DFT results

According to DFT (r2SCAN), BaMnCuP2 (space group I-4m2) has a formation energy of -0.85 eV per atom.

At the r2SCAN+U level, Sr2CoGaO5 (space group Cc) shows a volume of 13.4 Å³ per atom.